Computed values

r2SCAN with a full core hole gives an O atom (neighbours Zn at 2.09 Å (which has 4 O), In at 2.11 Å (5 O), In at 2.19 Å (6 O), In at 2.22 Å (5 O); 2.65 Å from the defect) at an O vacancy (charge 0; the missing O was bonded to 2 In and 1 Ga; nearest metals Ga at 1.7 Å, In at 2.0 Å, In at 2.5 Å, Zn at 2.9 Å and In at 3.0 Å) in amorphous InGaZnO4 (cooled at 270 K/ps) (1 eV broadening, energy scale calibrated to ZnO's measured peak) (remark: not checked against measurements; a learned potential made the glass) a peak cross-section of the O K-edge absorption (1st of 3 peaks) of 0.86 Mb, a peak cross-section of the O K-edge absorption (2nd of 3 peaks) of 0.76 Mb and a peak cross-section of the O K-edge absorption (3rd of 3 peaks) of 0.80 Mb.

LAK with a full core hole on r2SCAN geometries gives an O atom (neighbours Zn at 1.95 Å (which has 4 O), Zn at 1.96 Å (4 O), Zn at 2.01 Å (4 O), Zn at 2.07 Å (4 O)) in amorphous GaZnO_x (Ga/Zn = 1/5) (defect-free, quenched sample 6, 1 eV broadening, energy scale calibrated to ZnO's measured peak) (remark: not checked against measurements; a learned potential made the glass) a peak cross-section of the O K-edge absorption (1st of 4 peaks) of 0.97 Mb, a peak cross-section of the O K-edge absorption (2nd of 4 peaks) of 0.80 Mb, a peak cross-section of the O K-edge absorption (3rd of 4 peaks) of 0.59 Mb and a peak cross-section of the O K-edge absorption (4th of 4 peaks) of 0.38 Mb.

r2SCAN with a full core hole gives an O atom (neighbours Ga at 1.93 Å (which has 4 O), Ga at 1.94 Å (4 O), In at 2.33 Å (5 O), In at 2.41 Å (5 O); 2.8 Å from the defect) at an O vacancy (charge +2; the missing O was bonded to 3 Ga; nearest metals Ga at 1.7 Å, Ga at 2.3 Å, Ga at 2.3 Å, Ga at 3.4 Å and Ga at 3.6 Å) in a-InGaZnO (In:Ga:Zn = 1:4:1) (1 eV broadening, energy scale calibrated to ZnO's measured peak) (remark: not checked against measurements; a learned potential made the glass) a peak cross-section of the O K-edge absorption (1st of 3 peaks) of 1.46 Mb, a peak cross-section of the O K-edge absorption (2nd of 3 peaks) of 0.64 Mb and a peak cross-section of the O K-edge absorption (3rd of 3 peaks) of 0.37 Mb.

r2SCAN with a full core hole gives an O atom (neighbours Ga at 1.89 Å (which has 5 O), Zn at 2.05 Å (4 O), Zn at 2.15 Å (4 O), In at 2.16 Å (5 O)) in amorphous In-Ga-Zn oxide (In:Ga:Zn = 1:1:2) (defect-free, quenched sample 5, 1 eV broadening, energy scale calibrated to ZnO's measured peak) (remark: not checked against measurements; a learned potential made the glass) a peak cross-section of the O K-edge absorption (1st of 2 peaks) of 1.22 Mb and a peak cross-section of the O K-edge absorption (2nd of 2 peaks) of 0.66 Mb.

r2SCAN with a full core hole gives an O atom (neighbours Ga at 1.85 Å (which has 5 O), Ga at 1.93 Å (5 O), In at 2.18 Å (5 O)) in amorphous InGaO_x (In/Ga = 1/2) (defect-free, quenched sample 1, 1 eV broadening, energy scale calibrated to ZnO's measured peak) (remark: not checked against measurements; a learned potential made the glass) a peak cross-section of the O K-edge absorption (1st of 3 peaks) of 1.20 Mb, a peak cross-section of the O K-edge absorption (2nd of 3 peaks) of 0.49 Mb and a peak cross-section of the O K-edge absorption (3rd of 3 peaks) of 0.48 Mb.

r2SCAN with half a core hole gives an O atom (neighbours Ga at 1.86 Å (which has 4 O), Ga at 1.91 Å (4 O), In at 2.10 Å (5 O); 1.48 Å from the defect) at an O vacancy (charge +2; the missing O was bonded to 1 In and 2 Ga; nearest metals Ga at 1.9 Å, In at 2.0 Å, Ga at 2.2 Å, In at 2.9 Å and Ga at 3.6 Å) in a-InGaZnO (In:Ga:Zn = 2:3:1) (1 eV broadening, energy scale calibrated to ZnO's measured peak) (remark: not checked against measurements; a learned potential made the glass; includes a lasting rearrangement of the glass) a peak cross-section of the O K-edge absorption (1st of 4 peaks) of 0.90 Mb, a peak cross-section of the O K-edge absorption (2nd of 4 peaks) of 1.18 Mb, a peak cross-section of the O K-edge absorption (3rd of 4 peaks) of 0.94 Mb and a peak cross-section of the O K-edge absorption (4th of 4 peaks) of 0.44 Mb.